Calculations on Ba₂Ca₂Bi₂Se in I4/mmm with r2SCAN+rVV10 yield a shear modulus μ of 22.1 GPa, a Young's modulus (Y) of 54.5 GPa, a Poisson's ratio (μ) of 0.24, a D_calc of 5.36 g/cm3, a B of 34.3 GPa and an A^U of 1.0. Calculations on Ca₂Ag₃ in Cmce with r²SCAN yield a shear modulus μ of 17.6 GPa, a Young's modulus (Y) of 47.1 GPa, a Poisson's ratio (μ) of 0.34, a D_calc of 5.47 g/cm3, a B of 48.6 GPa and an A^U of 0.89. Calculations on sanguite (KCuCl₃) with r²SCAN yield a shear modulus μ of 9.9 GPa, a Young's modulus (Y) of 25.0 GPa, a Poisson's ratio (μ) of 0.26, a D_calc of 2.86 g/cm3, a B of 16.4 GPa and an A^U of 0.89. In experiments on it, the density is 2.86 g/cm³ (monoclinic). With r²SCAN, we obtain for Co3IrAl4 in P4/mmm a shear modulus μ of 133 GPa, a Young's modulus (Y) of 326 GPa, a Poisson's ratio (μ) of 0.23, a D_calc of 8.30 g/cm3, a B of 200 GPa and an A^U of 0.16. With r2SCAN+rVV10, we obtain for NiTeSe in P3m1 a shear modulus μ of 27.6 GPa, a Young's modulus (Y) of 72.0 GPa, a Poisson's ratio (μ) of 0.30, a D_calc of 7.29 g/cm3, a B of 52.9 GPa and an A^U of 3.1. Experimentally, NiTeSe (kitkaite, hexagonal, P-3m1) has a density of 7.19 g/cm³. With r²SCAN, we obtain for SrYIn2 in P4/mmm a shear modulus μ of 21.8 GPa, a Young's modulus (Y) of 55.8 GPa, a Poisson's ratio (μ) of 0.28, a D_calc of 5.67 g/cm3, a B of 42.6 GPa and an A^U of 2.9. With r²SCAN, we obtain for Fe₃Al₂B₂ in P2/m a shear modulus μ of 128 GPa, a Young's modulus (Y) of 309 GPa, a Poisson's ratio (μ) of 0.21, a D_calc of 5.84 g/cm3, a B of 176 GPa and an A^U of 0.14. With r²SCAN, we obtain for VMoIrSi in F-43m a shear modulus μ of 111 GPa, a Young's modulus (Y) of 293 GPa, a Poisson's ratio (μ) of 0.32, a D_calc of 11.3 g/cm3, a B of 273 GPa and an A^U of 0.10. With r²SCAN, we obtain for Sc₆Sn₂B in Fm-3m a shear modulus μ of 47.0 GPa, a Young's modulus (Y) of 116 GPa, a Poisson's ratio (μ) of 0.24, a D_calc of 4.47 g/cm3, a B of 74.3 GPa and an A^U of 0.40. With r²SCAN, we obtain for rankinite (Ca₃Si₂O₇) a shear modulus μ of 48.1 GPa, a Young's modulus (Y) of 123 GPa, a Poisson's ratio (μ) of 0.28, a D_calc of 2.98 g/cm3, a B of 92.4 GPa and an A^U of 0.21. As measured, it has a density of 2.97 g/cm³ (rankinite, directly measured). With r2SCAN+rVV10, we obtain for Ba₂ThS₆ in P4₂/nmc a shear modulus μ of 12.1 GPa, a Young's modulus (Y) of 33.8 GPa, a Poisson's ratio (μ) of 0.39, a D_calc of 4.80 g/cm3, a B of 51.6 GPa and an A^U of 24. With r²SCAN, we obtain for La2YO3 in P-3m1 a shear modulus μ of 71.6 GPa, a Young's modulus (Y) of 182 GPa, a Poisson's ratio (μ) of 0.27, a D_calc of 7.19 g/cm3, a B of 135 GPa and an A^U of 0.77. With r²SCAN, we obtain for ZrNiRhZn in I-4m2 a shear modulus μ of 59.2 GPa, a Young's modulus (Y) of 160 GPa, a Poisson's ratio (μ) of 0.35, a D_calc of 9.01 g/cm3, a B of 173 GPa and an A^U of 1.3. With r²SCAN, we obtain for CaYIn6 in P4/mmm a shear modulus μ of 26.5 GPa, a Young's modulus (Y) of 67.7 GPa, a Poisson's ratio (μ) of 0.28, a D_calc of 6.79 g/cm3, a B of 50.7 GPa and an A^U of 0.09. With r²SCAN, we obtain for Cu₁₃CrSi₃S₁₆ in P-43n a shear modulus μ of 37.0 GPa, a Young's modulus (Y) of 97.6 GPa, a Poisson's ratio (μ) of 0.32, a D_calc of 4.34 g/cm3, a B of 90.2 GPa and an A^U of 0.59. Calculations on BaSm₂Sc₂O₇ in P4₂/mnm with r²SCAN yield a shear modulus μ of 78.6 GPa, a Young's modulus (Y) of 200 GPa, a Poisson's ratio (μ) of 0.28, a D_calc of 6.32 g/cm3, a B of 149 GPa and an A^U of 0.03.